First-principles data

a bilayer of BiTeBr (Te-Bi-Br from the bottom) in AbC CbA stacking, sites lettered from the bottom, anions in capitals by optB86b-vdW (remark: not checked against measurements; sensitive to the choice of valence shells) -> energy relative to AbC AcB stacking 88.79 meV per unit cell, interlayer spacing between the facing atomic planes 3.846 Å
interstitial H atom diffusing along the (101) twin boundary of MnP-prototype NiSi by DFT-r2SCAN (remark: not checked against measurements; some host atoms leave their sites in the lowest form) -> migration barrier (along [010]) 0.75 eV, migration barrier (along [-101]) 0.94 eV, migration barrier in the easiest direction minus the bulk's 0.48 eV, migration barrier in the easiest direction minus the bulk's, plus the segregation energy -0.30 eV
non-crystalline HfO2 with 6.7 F atoms per square nanometre, ligand transfer F* + SiHCl(CH3)2 → Cl* + SiHF(CH3)2, which hands Cl to a top Hf atom (originally bonded to 5 F and 1 O), 1.19 nm² cell by ωB97M-V//r²SCAN+rVV10 (remark: r2SCAN+rVV10 missed its lab check on barriers; a higher saddle may lie on the way; a more strongly bound state lies off this path; one patch of a glass that a learned potential made; the barrier may be largely the molecule's release from another site; the surface is metastable, as it has a lower form) -> overall barrier (largest rise from any state to a later one, desorption included) 1.07 eV
rhombohedral lanthanum aluminate, Mg(Al) defect, net spin 2 μB at charge +1 and 1 μB at charge 0 by DD-r²SCAN (remark: from an extrapolated curve; such values missed their lab check) -> relaxation energy (charge +1, from the geometry of charge 0) 0.88 eV, Huang Rhys factor (charge +1, from the geometry of charge 0) 24
amorphous In-Zn-O with In:Zn = 2:1, O atom (neighbours Zn at 2.07 Å (which has 4 O), In at 2.14 Å (6 O), In at 2.18 Å (5 O), In at 2.25 Å (5 O)), defect-free, quenched sample 3, 1 eV broadening, energy scale calibrated to ZnO's measured peak by LAK with a full core hole on r²SCAN geometries (remark: not checked against measurements; a learned potential made the glass) -> peak cross-section of the O K-edge absorption (1st of 3 peaks) 1.20 Mb, peak cross-section of the O K-edge absorption (2nd of 3 peaks) 0.56 Mb, peak cross-section of the O K-edge absorption (3rd of 3 peaks) 0.48 Mb
wurtzite GaN (P63mc), Ca on Ga's site next to interstitial Li, charge +1, spin 1/2, about Cs symmetry, nucleus: Ga with 4 N at 1.92 to 1.96 Å, 1.96 Å from the atom with the most spin, mean of 2 alike by PBEsol on HSE06 geometries -> quadrupole coupling eQVzz/h of ⁶⁹Ga 17.3 MHz, net spin on the atom (in its Voronoi cell) -0.003 electrons
monoclinic (P21/c) ZrO2 with Y on 6.25% of the cation sites and H on 3.12% of the anion sites, stress-free, one quasi-random Zr30Y2O62H2 cell by DFT-r2SCAN (remark: not checked against measurements) -> mean optical permittivity 4.79
Hf on Cu's site in amorphous Cu50Zr50, mean over sites by DFT-r2SCAN (remark: a learned potential made the glass) -> magnetic moment of Hf 0 μB, distance from Hf to its nearest atom 2.56 Å
cubic GaAl3P4 (gallium aluminum phosphide) (P-43m), Na(Ga) defect, an ordered alloy by DFT-HSE06 -> highest stable charge 1 e, lowest stable charge -2 e
alpha-quartz silica, (P(Si)–S(O)) defect complex, charge 0, spin 1/2, about C1 symmetry, nucleus: O with 1 P at 1.63 Å and 1 Si at 1.64 Å, 1.63 Å from the atom with the most spin by PBEsol on HSE06 geometries (remark: this charge is never the stable one) -> isotropic ¹⁷O hyperfine coupling a -85.5 MHz, axial ¹⁷O hyperfine coupling b (A∥ = a + 2b) -24.8 MHz, quadrupole coupling eQVzz/h of ¹⁷O -5.65 MHz, net spin on the atom (in its Voronoi cell) 0.148 electrons
amorphous In-Ga-O with In:Ga = 1:5, Ga atom (bonded to 5 O; to 4 O without the defect; 3.57 Å from the defect) at an O vacancy with two H 3.9 and 4.1 Å away (charge 0; as two H on metals; the missing O was bonded to 3 Ga; the metals nearest to the vacant site are Ga at 2.1 Å, Ga at 2.1 Å, Ga at 2.8 Å, Ga at 2.9 Å and Ga at 2.9 Å) by HSE06 on r²SCAN geometries (remark: such values missed their lab check; a learned potential made the glass; includes a lasting rearrangement of the glass) -> quadrupole coupling C_Q of ⁷¹Ga -22.6 MHz
clean TiN(100), ordered monolayer of the alcohol C18H38O (R-OH → RO* + ½ H2, R = octadecyl), 3.2 molecules per nm², 2 per cell by rev-vdW-DF2 (remark: this kind of calculation missed its lab check; such changes were mostly too negative) -> change in work function on coating 0.19 eV
wurtzite GaN with Sr on 8.33% of the cation sites and Sn on 8.33% of the cation sites, stress-free, one quasi-random Ga40Sr4Sn4N48 cell, single domain by r²SCAN+rVV10 -> clamped-ion piezoelectric constant e33 -0.80 C/m², internal-strain part of the piezoelectric constant e33 1.58 C/m², clamped-ion elastic constant C33 400 GPa
TiF3–F bond-breaking step TiF4* → TiF3* + F* on Al-terminated Al3Ti(110) with 3.6 CH3CH(CH2)CH3 nm⁻² preadsorbed, 1.4 nm² cell by harmonic transition-state theory on rev-vdW-DF2 (remark: this method missed its lab check on clean surfaces' barriers; the saddle has no imaginary mode on a rigid slab; the layer rearranges into a higher form than its reference, and a lower one may exist; may be too fast, as any rise to the separated fragments isn't counted) -> log10 of the forward rate constant in s⁻¹ (200 °C) 4.1, log10 of the forward rate constant in s⁻¹ (300 °C) 5.7, log10 of the forward rate constant in s⁻¹ (400 °C) 6.8, log10 of the reaction probability per collision from the gas (300 °C, if the layer doesn't block it) -0.4
Si dangling bond (backed by three O) with added NH2 near the interface of SiO2 on Si(110), 4.3 Å into the amorphous SiO2 from interface 2 by DFT-r2SCAN (remark: one site in one model; this method missed its lab check) -> N-H bond length (charge state 0) 1.005 Å, harmonic N-H stretch wavenumber (charge state 0) 3652 cm-1, anharmonic N-H stretch wavenumber (charge state 0) 3515 cm-1, harmonic N-D stretch wavenumber (charge state 0) 2668 cm-1, anharmonic N-D stretch wavenumber (charge state 0) 2594 cm-1
the gas-phase dissociation GeCl2(PMe3) → GeCl(PMe3) + Cl by CCSD(T)//ωB97X-D3(BJ) (remark: not checked against measurements) -> bond dissociation energy at 0 K 3.95 eV